DFT results

Crystal	System	Method	Remark	Result
amorphous HfO2 with 6.7 OH/nm²	trichloro(cyclopentadienyl)hafnium adsorbed on a full inhibitor layer of bis(dimethylamino)dimethylsilane (bound by SiMe2(NMe2)2 + H* → SiC4H12N* + C2H7N; 1.7 per nm²), less one molecule per cell,, 1.19 nm² cell	transition-state theory on r2SCAN+rVV10	not checked against measurements; one patch of a glass that a learned potential made; with estimated vibrations	activation energy for molecular desorption from the Arrhenius equation at 250 °C 1.23 eV; log10 of the prefactor of molecular desorption in s⁻¹ at 250 °C 19.8; log10[k_des,mol (s⁻¹)] at 150 °C 5.1; log10[k_des,mol (s⁻¹)] at 250 °C 7.9; log10[k_des,mol (s⁻¹)] at 350 °C 9.8
the reaction CH3CH2CH2* → CH3CH2CH* + H* on Co(0001)	-	rev-vdW-DF2	not checked against measurements	energy of reaction with all species adsorbed separately -0.15 eV
polar Pca2₁ phase of Hf0.25Zr0.75O2 with 6.25 cat.% Ge	stress-free, one quasi-random Zr23Hf7Ge2O64 cell, single domain, axis 1 the long one and 3 along the polarization as counted from fluorite	r2SCAN+rVV10	not checked against measurements	d33 -2.5 pm/V; d31 -5.8 pm/V; d32 -2.5 pm/V; d15 -6.2 pm/V; d24 12.0 pm/V; thin-film piezoelectric coefficient d33,f along c, substrate-clamped -4.76 pm/V
reaction TiCpCl3(g) + 3/2 [AlI3]2(g) + 9/2 H2(g) → TiAl(s) + AlCp(g) + AlCl3(g) + 9 HI(g)	-	CCSD(T) with measured sublimation enthalpies and rev-vdW-DF2's formation energy of the solid	-	enthalpy of reaction at 298 K 11.47 eV
clean (010) face of orthorhombic NiSi (Pnma, shortest axis b)	N atom (bonded to 2 Si and 2 Ni of the surface) of reacted NF3 (split into N (on Ni and Si) and 3 × F (on Si)), coverage 0.89 per nm²	PBEsol ΔSCF on r2SCAN+rVV10 geometries	its lab check passed, but had no case like this; the thin slab distorts; the surface is metastable, as it has a lower form; other products may be lower	N 1s BE (vs. E_F, one-point calibration to experiment) 397.08 eV
amorphous In-Ga-Zn oxide (In:Ga:Zn = 2:1:1)	Ga atom (bonded to 5 O; 3.92 Å from the defect) at an O vacancy (charge +2; the missing O was bonded to 2 In, 1 Ga and 1 Zn; nearest metals Zn at 2.2 Å, Ga at 2.4 Å, In at 2.4 Å, In at 2.6 Å and Zn at 3.5 Å)	r2SCAN	not checked against measurements; a learned potential made the glass; without the cell's charged background, about 0.2 eV higher per unit of positive charge; with the core hole its sign may differ	initial-state Ga 1s core-level binding energy shift relative to the Ga average in the defect-free film 0.17 eV; Ga 1s binding energy shift in the initial-state approximation, relative to the same atom without the defect 0.30 eV
hydroxylated (0001) face of hexagonal-phase La2O3 in a rearranged configuration with OH, after exchanging 0.8 OH per square nanometer for bromine	1.20 nm² cell	r2SCAN+rVV10	from a provisional projection	ICOHP_avg,before of retained La–O back bonds for surface La that ends up bonded to 1 added Br -3.16 eV; final-state average ICOHP of the unbroken back bonds to O of surface La atoms having 1 added Br neighbours -3.28 eV
gas-phase reaction IrF5 + NH3 → IrF4(NH2) + HF	-	PBE0-D3(BJ)	-	imaginary frequency of the transition state (absolute value) 215 cm^-1; length of the N-H bond being cleaved at the first-order saddle point 1.679 Å; length of the Ir-F bond being cleaved at the first-order saddle point 2.142 Å; interatomic distance between fluorine and hydrogen in the transition state, for the bond that forms 0.989 Å; interatomic distance between iridium and nitrogen in the transition state, for the bond that forms 1.930 Å